Calculated properties

* rhombohedral germanium telluride: PBEsol, Reuss's bound at 300 K PBEsol Reuss bulk modulus KR at 300 K 40.3 GPa [observed: bulk modulus 49.9 GPa]